Computed values

DFT-r2SCAN run on CmO2 (#225) finished: Cm local moment mCm = 5.94 μ_B, O local moment = -0.19 μ_B
r2SCAN+rVV10 run on CsCeHgTe3 (Cmcm) finished: me* = 0.38 m_0
DFT-r2SCAN run on Pt2AuSn6 (P-31m) finished: minimum Pt–Sn interatomic distance = 2.67 angstrom, minimum Au–Sn interatomic distance = 2.80 angstrom
DFT-r2SCAN run on Sm2CoGa8 (P4/mmm) finished: plasma energy ħω_p = 4.96 eV, √⟨v_F²⟩ = 7.18 ×10⁵ m/s, resistivity–mean free path product (ρλ) = 15.2 ×10⁻¹⁶ Ω m², smallest intraband plasma frequency = 3.19 eV, largest intraband plasma frequency = 5.64 eV, product of resistivity and electron mean free path along the most favourable axis = 12.0 ×10⁻¹⁶ Ω m²
r2SCAN+rVV10 run on RbFe2Te3 (#63) finished: 4p orbital population per Rb atom (occupied states) = 6.0, VBM-referenced center of mass of the occupied Rb 4p partial DOS = -11.34 eV, 3d orbital population per Fe atom (occupied states) = 6.6, VBM-referenced center of mass of the occupied Fe 3d partial DOS = -3.25 eV, 5s orbital population per Te atom (occupied states) = 1.9, VBM-referenced center of mass of the occupied Te 5s partial DOS = -10.95 eV
DFT-r2SCAN run on BaInNbO5 (#15) finished: formation enthalpy = -2.66 eV/atom
r2SCAN shifted to the HSE06 gap with spin–orbit coupling run on SrCaPo2 (#166) finished: calculated E_onset − Eg = 0.41 eV, direct absorption edge (α = 10 μm⁻¹) = 2.34 eV, absorption coefficient at 589 nm from direct transitions = 2.4 per μm, ideal PCE at 0.5 μm absorber thickness (direct transitions only) = 19.5 %
DFT-r2SCAN run on LiCu2P2 (#139) finished: mean Bader atomic volume of lithium = 3.9 Å3, mean Bader atomic volume of copper = 13.0 Å3, mean Bader atomic volume of phosphorus = 20.4 Å3
DFT-r2SCAN run on Zr2GaAl2 (Fdd2) finished: average partial charge on zirconium by Bader partitioning = 1.11 e, average partial charge on gallium by Bader partitioning = -1.43 e, average partial charge on aluminum by Bader partitioning = -0.39 e
DFT-r2SCAN run on Ni2ZrGa (P63/mmc) finished: Zr quadrupolar coupling constant CQ (absolute value) = 23.3 MHz, highest ν_NQR(Zr) = 6.99 MHz, Ga-site Vzz = 10.9 ×10²¹ V/m², quadrupole asymmetry parameter for gallium = 0.00, Ga quadrupolar coupling constant CQ (absolute value) = 45.0 MHz, highest ν_NQR(Ga) = 22.5 MHz
r2SCAN+rVV10 shifted to the HSE06 gap run on RbUH2Br8 (#2) finished: direct absorption edge (α = 1 μm⁻¹) = 3.32 eV, calculated E_onset − Eg = 0.51 eV, direct absorption edge (α = 10 μm⁻¹) = 3.53 eV, absorption coefficient at 589 nm from direct transitions = 0.00 per μm, ideal PCE at 0.5 μm absorber thickness (direct transitions only) = 2.3 %
DFT-HSE06 run on CsInVBr6 (#149) finished: calculated bandgap energy = 2.61 eV
r2SCAN shifted to the HSE06 gap run on Na3Ce2SmS6 (#12) (remark: 4f levels left out) finished: direct absorption edge (α = 1 μm⁻¹) = 2.92 eV, calculated E_onset − Eg = 0.06 eV, direct absorption edge (α = 10 μm⁻¹) = 5.37 eV, absorption coefficient at 589 nm from direct transitions = 0.00 per μm, ideal PCE at 0.5 μm absorber thickness (direct transitions only) = 4.9 %
DFT-r2SCAN run on Sr3InTi2O9 (#164) finished: magnetic ordering temperature in the mean-field approximation = 114 K, Curie-Weiss temperature θCW = 114 K, magnon energy bandwidth = 716 meV
DFT-r2SCAN run on Y5Fe2Zn (#140) finished: formation enthalpy = -0.02 eV/atom
DFT-r2SCAN run on Eu2O2(CN2) (#164) finished: volume-normalised absorption cross-section of a small spherical particle in water over 400–700 nm = 2.6 μm²/μm³, volume-normalised absorption cross-section of a small spherical particle in water over 700–1350 nm = 3.1 μm²/μm³
DFT-r2SCAN run on LaIn2Ge (#99) finished: average partial charge on lanthanum by Bader partitioning = 1.41 e, average partial charge on indium by Bader partitioning = -0.17 e, average partial charge on germanium by Bader partitioning = -1.07 e
DFT-r2SCAN run on HfTi2Pd4As4 (#6) finished: minimum Pd–As interatomic distance = 2.44 angstrom, minimum Ti–As interatomic distance = 2.53 angstrom, minimum Hf–As interatomic distance = 2.70 angstrom
DFT-r2SCAN run on Zr4ZnGeC2 (#187) finished: 4d orbital population per Zr atom (occupied states) = 3.0, zirconium 4d band centre (filled states only, Fermi level at zero) = -2.46 eV, 3d orbital population per Zn atom (occupied states) = 9.9, zinc 3d band centre (filled states only, Fermi level at zero) = -6.78 eV, 4s orbital population per Ge atom (occupied states) = 1.5, germanium 4s band centre (filled states only, Fermi level at zero) = -8.53 eV
r2SCAN+rVV10 run on Ba2CrS4 (#62) finished: me* = 1.30 m_0
DFT-r2SCAN run on PtSeCl (#131) finished: interband ε2 at 3 eV = 6.3, interband ε2 at 5 eV = 4.6
GW (G0W0 from HSE06) run on perovskite YTiO3 finished: calculated smallest valence-to-conduction band separation at the same k-point = 2.65 eV, calculated SOC-corrected band gap = 2.55 eV, magnitude of the valence-band-edge exchange splitting = 3.77 eV, energy separation between the spin-up and spin-down conduction band minima = 0.27 eV, renormalisation factor Z at the valence-band maximum = 0.75, spectral weight of the quasiparticle peak at the CBM = 0.76; vs experimental value: band gap 1.0 eV (perovskite, Mott insulator), band gap 1.0 eV (Mott gap, approximate)
DFT-r2SCAN run on HfIrPdAl (#216) (remark: metallic, and in good metals electrons carry most of the heat) finished: K/μ = 5.91, longitudinal speed of sound = 4.32 km/s, vt = 1.61 km/s, average sound speed v_avg = 1.82 km/s, Debye temperature = 216 K, theoretical minimum κL = 0.66 W/mK
r2SCAN+rVV10 shifted to the HSE06 gap run on Tl2SrPuS4 (#10) finished: RI at 589 nm (50° from the c axis) = 2.83, refractive index n along [010] at λ = 589 nm = 2.89, refractive index at 589 nm for light polarized at 32° to a = 3.25